At the PBEsol + Boltzmann transport with a constant mean free path level, Sc2AlSi2 in P4/mbm (r2SCAN structure) (remark: the same calculation in r2SCAN missed its lab check) shows a low-field ordinary Hall constant at 295 K for a field applied along the a direction (positive if hole-like) of 3.56 ×10⁻¹⁰ m³/C, a normal Hall coefficient at 295 K in a weak magnetic field parallel to c (negative for n-type conduction) of -6.41 ×10⁻¹⁰ m³/C and an ordinary Hall coefficient R0 in the weak-field limit at 295 K, averaged over directions (negative for electron-like carriers) of 0.238 ×10⁻¹⁰ m³/C. According to HSE06 on r²SCAN geometries, an O atom (bonded to 2 Ga and 1 Zn at 1.83 to 2.02 Å) in am-InGaZnO₄ (pristine, quenched model 4) (remark: such values missed their lab check; a learned potential made the glass) has a C_Q (e²qQ/h) of ¹⁷O of 6.27 MHz. At the HSE06 on r²SCAN geometries level, a Zn atom (neighbours O at 1.92, 1.92 and 2.00 Å; nearest metal Ga at 2.88 Å; 2.09 Å from the defect) at an O vacancy (charge +1; the missing O was bonded to 1 In and 2 Zn; nearest metals In at 2.0 Å, Zn at 2.1 Å, Zn at 2.2 Å, In at 3.3 Å and Ga at 3.5 Å) in amorphous indium gallium zinc oxide with an atomic ratio of In:Ga:Zn = 3:1:2 (remark: a learned potential made the glass; this form is never the stable one in HSE06) shows a s-projected atomic spin population (PAW sphere) of 0.015 electrons, an on-site p spin magnetisation within the PAW radius of 0.023 electrons and a d contribution to the atomic spin moment inside the PAW sphere of 0.007 electrons. At the CCSD(T)//ωB97X-D3(BJ) level, the gas-phase ion-pair formation e⁻ + Al(SiH3)3 → Al(SiH3)2⁺ + SiH3⁻ + e⁻ (remark: not checked against measurements) shows a thermodynamic threshold (T = 0 K) of 7.86 eV. At the r²SCAN+rVV10 level, the Ta_n cluster (n = 3) adsorbed on a 1T-phase PtSe₂ monolayer (lowest-energy configuration found, surface reaction allowed) (remark: this method missed its lab check; an atom lies within the surface; it reacts with the surface, and a lower structure may well be missing) shows an Eb/n relative to isolated adatoms (positive = attractive) of 1.10 eV, an energy per atom relative to the bulk metal of -0.23 eV and a binding energy per atom relative to free atoms (positive = bound) of 8.54 eV. At the r²SCAN ΔSCF on r²SCAN+rVV10 geometries level, a C atom (bonded to H, N and C, and to Cu of the surface; one of 2 alike) of intact adsorbed pyridine on adsorbate-free Cu (100) facet (surface coverage 0.99 nm⁻²) (remark: not checked against measurements) shows a core-level C 1s binding-energy shift (relative to C bonded to H, N and C in gaseous pyridine, after adding the adsorbate-free surface's work function) of -1.85 eV, an initial-state part of the C 1s shift (relative to C bonded to H, N and C in gaseous pyridine, after adding the adsorbate-free surface's work function) of 1.52 eV and a final-state (screening) part of the C 1s shift (relative to C bonded to H, N and C in gaseous pyridine, after adding the adsorbate-free surface's work function) of -3.37 eV. According to scalar-relativistic CCSD(T), the oxygen–tellurium neutral-atom pair in isolation (collision: head-on, energy: CM frame, electronic state: lowest found) (remark: not checked against measurements) has an apsis of the collision at 1 eV of 1.451 Å, an apsis of the collision at 3 eV of 1.405 Å, an apsis of the collision at 10 eV of 1.300 Å, an apsis of the collision at 30 eV of 1.148 Å, an apsis of the collision at 100 eV of 0.927 Å and an apsis of the collision at 300 eV of 0.689 Å. According to transition-state theory on ωB97M(2)//PBE0-D3(BJ), the gas-phase reaction ReO3Me + NH3 → ReO3(NH2) + CH4 (remark: not checked against measurements; the barrier from the reactants' complex may be much higher) has a log10 of the reaction frequency per molecule (s⁻¹) in 100 Pa of co-reactant at 200 °C of -15.7, a log10 of the reaction frequency per molecule (s⁻¹) in 100 Pa of co-reactant at 300 °C of -12.4 and a log10 of the reaction frequency per molecule (s⁻¹) in 100 Pa of co-reactant at 400 °C of -10.1. At the HSE06-D3(BJ)//r²SCAN+rVV10 level, gaseous AlFI2 (remark: only r2SCAN+rVV10 has a lab check's verdict) shows a dimer formation energy from two monomers per dimer, negative if bound of -1.87 eV. According to r²SCAN+rVV10, the reaction O-H* + Ru(EtCp)2 → O-Ru(EtCp)* + EtCpH (Ru(EtCp)2 = bis(ethylcyclopentadienyl)ruthenium) at a full inhibitor layer of butanoic acid (bound by nPrCOOH + OH* → C4H7O2* + H2O; 3.4 per nm²) on a-SiO₂ (4.1 OH/nm²) (1.45 nm² of surface per supercell) (remark: one patch of a glass that a learned potential made; the slab has a lower form) has a Bader charge on the reacting O atom in the transition state of -1.45 e, a Bader charge on the reacting H atom in the transition state of 0.41 e, a Bader charge on the reacting Ru atom in the transition state of 0.78 e and a Bader charge on the reacting C atom in the transition state of -0.20 e. According to rev-vdW-DF2, the reaction Co(cyclo[CCHCHCHCH])* → Co* + cyclo[CCHCHCHCH]* on Co/Si-terminated CoSi(100) precovered with 15.4 Si per nm² (slab area 1.17 × 10⁻¹⁴ cm² per cell) (remark: this method puts whole depositions too far uphill; the surface itself rearranges; the layer rearranges into a higher form than its reference, and a lower one may exist) has an energy of reaction with all species adsorbed separately of -0.50 eV. At the ωB97M-V//ωB97X-D3(BJ) level, the gas-phase dissociative electron attachment e⁻ + SnMe2Br2 → SnMe2Br + Br⁻ (remark: not checked against measurements) shows a thermodynamic threshold (T = 0 K) of 0.18 eV.